First-principles data

Within derived from HSE06 and from an estimate of the branch point (r2SCAN+rVV10), InCd$_{3}$NS$_{3}$ in Pmn2$_{1}$, no. 31 is found to have a shifted branch point energy E$_{BP}$ above the conduction band edge of -0.08 eV.
AlGa$_{7}$Sb$_{8}$ in F$\bar{4}$3m, no. 216 was studied in derived from HSE06 and from an estimate of the branch point (r2SCAN+rVV10), where its shifted branch point energy E$_{BP}$ above the conduction band edge equals -0.79 eV.
Within derived from HSE06 and from an estimate of the branch point (r2SCAN+rVV10), Mg4HgAl2Te8 in I-4m2 is found to have a shifted branch point energy E$_{BP}$ above the conduction band edge of -0.44 eV.
Within derived from HSE06 and from an estimate of the branch point (r2SCAN), germanium (Ge) is found to have a shifted branch point energy E$_{BP}$ above the conduction band edge of -0.89 eV.
Within derived from HSE06 and from an estimate of the branch point (r2SCAN), MgIn2SnN4 in Pmn21 is found to have a shifted branch point energy E$_{BP}$ above the conduction band edge of 0.45 eV.
Tl2ZnSnO6 in Ibca was studied in derived from HSE06 and from an estimate of the branch point (r2SCAN), where its shifted branch point energy E$_{BP}$ above the conduction band edge equals 1.220 eV.
Within derived from HSE06 and from an estimate of the branch point (r2SCAN+rVV10), Cd9O2S7 in P-4m2 is found to have a shifted branch point energy E$_{BP}$ above the conduction band edge of 0.44 eV.
Within derived from HSE06 and from an estimate of the branch point (r2SCAN+rVV10), Cd16O3S13 in P-4m2 is found to have a shifted branch point energy E$_{BP}$ above the conduction band edge of 0.28 eV.